Computed values

Crystal, Symmetry, Case, Functional, Remark, Result
clean (110) facet of W, -, "HfI4 adsorbed on a full inhibitor layer of 3-hexyne (bound by hexyne → C6H9* + ½ H2; 3.4 per nm²), less one molecule per cell,, 1.48 nm² of surface per supercell", optB88-vdW//r2SCAN+rVV10, not checked against measurements, "adsorption energy of the intact molecule, negative when bound -0.96 eV"
isolated neutral Lu–Pt diatomic system, -, "lowest-energy state found, zero impact parameter, as a function of c.m. collision energy", scalar-relativistic Hartree-Fock, not checked against measurements, turning-point distance for a collision energy of 300 eV 0.985 Å; turning-point distance for a collision energy of 1000 eV 0.760 Å; turning-point distance for a collision energy of 3000 eV 0.579 Å
interstitial O near the interfaces of the Si(001)/SiO2/HfO2 stack, -, "0.8 Å into the Si from interface 1, the upper (001) face of Si against SiO2, bonded to 2 Si at charge 0", r²SCAN, one site in one model; shallow levels aren't counted, thermodynamically stable charge state across the entire band gap of Si 0.00 e
inward transport of carbon atoms at the (111)-oriented palladium surface, -, "1.7 C/nm², most stable site at depth ≤ 2.15 Å → most stable site at 2.15–4.3 Å depth", rev-vdW-DF2 + harmonic transition-state theory, -, decimal logarithm of the rate constant k in reciprocal seconds at 200 °C -6.0; decimal logarithm of the rate constant k in reciprocal seconds at 300 °C -2.7; decimal logarithm of the rate constant k in reciprocal seconds at 400 °C -0.4
"a stack of MoS2, MoS2 and WS2 (bottom to top) in AbA CaC AcA stacking", -, "sites lettered from the bottom, anions in capitals, strained to a common lattice", optB86b-vdW, not checked against measurements, "lattice const. 3.164 Å; interlayer binding energy per interface 25.27 meV/Å^2; change in electrostatic potential from the bottom vacuum to the top vacuum 93.8 mV; P_2D (out of plane, positive upward) 0.831 pC/m"
gaseous pentakis(dimethylamido)niobium (Nb(NMe2)5), -, "N atom (bonded to 2 C and Nb; N-C 1.45 Å, N-Nb 1.99 Å), single molecule in vacuum", PBEsol ΔSCF on r2SCAN+rVV10 geometries, "its lab check passed, but lacked some of these elements", "N 1s CEBE (vs. vacuum, calibrated to one measured line) 403.27 eV; N 1s XPS peak shift in binding energy, referenced to N with 3 bonded H neighbours in NH3 vapour -2.25 eV"
SiMeCl3 adsorbed on bare Mo(110), -, "coverage 0.89 per nm², intact", r2SCAN+rVV10, "at best metastable, as a reacted form is lower in r2SCAN+rVV10", net charge of the adsorbed species by Bader partitioning -0.10 e; ΔWF on adsorption -0.83 eV
gas-phase dissociation BCl2(OMe) → BCl(OMe) + Cl, -, -, ωB97M-V//ωB97X-D3(BJ), not checked against measurements, bond dissociation energy at 0 K 5.24 eV
Ru(0001) with a terrace Cl density of 4.0 per nm², -, "etch step *RuCl2 + *Cl → RuCl3(g) (the Ru is an adatom, and takes Cl from the terrace), periodic surface cell, 1.01 nm² in area", r2SCAN+rVV10, not checked against measurements; other bonds change too; the open-shell product is less sure, overall activation barrier including product desorption (maximum energy increase from any state to a subsequent one) 5.99 eV
β-Ga2O3, C2/m, "Fe on Ga's site next to interstitial H, charge +1, spin 5/2, on the Ga site with 6 O at a mean 2.00 Å, about Cs symmetry, nucleus: O with 3 Ga at 1.87 to 2.10 Å and 1 Fe at 1.97 Å, 1.97 Å from the atom with the most spin", HSE06, -, l = 1 component of the spin population in the atom's PAW sphere 0.099 electrons
gas-phase dissociative electron attachment e⁻ + Hacac → acac⁻ + H, -, "parent molecule: acetylacetone (enol), acac: the neutral radical of the acetylacetonato ligand", r2SCAN-D4//ωB97X-D3(BJ), not checked against measurements, thermodynamic threshold energy at 0 K 1.26 eV
wurtzite AlN with Sc on 27.1% of the cation sites, -, "stress-free, one quasi-random Al35Sc13N48 cell", r2SCAN+rVV10, this method missed its lab check, electromechanical coupling factor kt² 16.3 %
Pca2₁ Hf0.5Zr0.5O2 with 12.5% V on cation sites and 6.25% N on anion sites, -, "cell and ions relaxed to zero stress, single Hf14Zr14V4O60N4 SQS cell", r2SCAN+rVV10, -, mean net Bader charge of V 2.19 e; mean net Bader charge of Hf 2.73 e; mean net Bader charge of Zr 2.68 e; mean net Bader charge of O -1.33 e; mean net Bader charge of N -1.20 e
N on O's site with added H near the interface of amorphous HfO2 on amorphous InGaZn4O7, -, 6.7 Å into the amorphous InGaZn4O7 from interface 1, HISS, one site in one model; includes a wider rearrangement of the stack; the passivant doesn't stay bonded at the defect; not checked against measurements, "binding energy of H relative to a free H atom (positive if bound), charge state +1 before and after binding 3.67 eV"
CuCl (110) surface, -, "ligand transfer Cl* + Hacac → acac* + HCl, which hands acac to a top Cu atom (originally bonded to 3 Cl), periodic surface cell, 1.60 nm² in area", r2SCAN+rVV10, "the product has a lower form; the whole slab distorted, so it may not be the real surface", ZPE(separated products) − ZPE(separated reactants) -0.15 eV
isolated neutral Sr–I diatomic system, -, "most stable electronic state found, E = 0 for the dissociated atoms", scalar-relativistic Hartree-Fock, not checked against measurements, pair interaction energy at an interatomic distance of 0.8 Å 622.8 eV; pair interaction energy at an interatomic distance of 0.9 Å 398.1 eV; pair interaction energy at an interatomic distance of 1 Å 267.2 eV; pair interaction energy at an interatomic distance of 1.1 Å 185.0 eV; pair interaction energy at an interatomic distance of 1.2 Å 130.3 eV; pair interaction energy at an interatomic distance of 1.3 Å 92.76 eV
aqueous-phase scission of the tin–oxygen bond in Sn(OH)3-OSn(OH)3 (a molecular model for SnO2) by HF, -, "plus 2 explicit H2O, etchant conc. 1 M, route beginning with attachment of the incoming group to the metal", PBE0-D3(BJ)/SMD//B3LYP-D4, "this method missed its lab check; includes the metal's uptake of water; the metal may hold too few waters; forms with a further bridge, which can be much lower, were left out", "complexation free energy at 25 °C (reactant complex minus separated reactants) -26.5 kJ/mol; Gibbs free energy of the first transition state (Sn-F bond formation and H transfer) relative to the separated reactants at 25 °C -20.6 kJ/mol; relative free energy of the pre-cleavage intermediate carrying a new non-aqua ligand on the metal (25 °C, sum of isolated reactants set to zero) -81.2 kJ/mol; Gibbs free energy change ΔG on going from the separated reactants to the second TS (Sn–O scission) at 25 °C -41.7 kJ/mol; Gibbs energy ΔG of the post-reactive complex relative to the reactants at infinite separation (25 °C) -49.2 kJ/mol"
amorphous Si3N4 surface with 4.3 NH2 nm⁻² and 4.3 NH nm⁻², -, "reaction N-H* + Ru(PhEt)(Et-chd) → N-Ru(Et-chd)(PhEt·H)* (Ru(PhEt)(Et-chd) = (1-ethyl-1,4-cyclohexadiene)(ethylbenzene)ruthenium) at a full inhibitor layer of acetic acid (bound by AcOH + NH2* → C2H3O2* + NH3; 4.3 per nm²), less one molecule per cell,, 1.16 nm² of surface per supercell", HSE06-D3(BJ)//r2SCAN+rVV10, not checked against measurements; its edge-sharing tetrahedra may be unusually reactive; one patch of a glass that a learned potential made; the slab has a lower form, "reaction energy before product desorption, relative to the separated reactants 1.13 eV"
"aqueous cleavage of the Si-N bond of SiF-NH at a corner of the cage Si4(NH)6, whose other corners bear H (a cluster model of silicon nitride) by acid hydrolysis with H3O⁺", -, "3 added explicit waters, c(etchant) = 1 mol/L, along the associative path", ωB97M-V/SMD//B3LYP-D4, this method missed its lab check, "electronic energy of the reactant complex relative to the isolated reactants -62.2 kJ/mol; electronic energy ΔE of the first TS (formation of the silicon-oxygen bond) with the isolated reactants as zero -62.0 kJ/mol; electronic energy of the adduct intermediate relative to the separated reactants -88.2 kJ/mol; ΔEel(TS2, Si–N cleavage + 3 H transfers) vs. separated reactants -76.6 kJ/mol; electronic energy of the product complex relative to the isolated reactants -195.1 kJ/mol"
dissociative electron attachment to gas-phase Ir(CO)(PF3) producing Ir(CO)⁻ and PF3, -, -, ωB97M-V//ωB97X-D3(BJ), "not checked against measurements; unsure, as CCSD(T) disagrees; includes a large, rough spin-orbit shift", thermodynamic threshold energy at 0 K 0.94 eV
"molecular N2 trapped interstitially in an amorphous In/Ga/Zn oxide, In:Ga:Zn = 2:1:3", -, "charge 0, as an N2 molecule, with N bonded to no metal, and N bonded to Zn at 2.48 Å", r²SCAN, a learned potential made the glass, "r(N–N) 1.098 Å; highest local vibrational mode frequency of the defect (harmonic, frozen host) 2337 cm-1; average net Bader charge on that N -0.07 e"
reaction SnF4(PH3)(g) + e⁻ → SnF4(g) + PH3⁺(g) + 2e⁻, -, -, r2SCAN-D4//ωB97X-D3(BJ), not checked against measurements, thermodynamic threshold energy at 0 K 10.31 eV
amorphous In-Ga-Zn-O (In:Ga:Zn = 4:2:3), -, "O atom (bonded to 2 In and 2 Zn at 1.93 to 2.47 Å), sample 6, generated by quenching, no defect introduced", LAK on r2SCAN geometries, such values missed their lab check; a learned potential made the glass, C_Q(¹⁷O) 4.04 MHz
Ni(CH2CHCH2)2 + AlH3 → NiH(CH2CHCH2) + AlH2(CH2CHCH2) (gas-phase ligand exchange), -, -, ωB97M-V//ωB97X-D3(BJ), -, "κ_Eckart (highest TS, 100 °C) 1; κ_Eckart (highest TS, 200 °C) 1; κ_Eckart (highest TS, 300 °C) 1; κ_Eckart (highest TS, 400 °C) 1"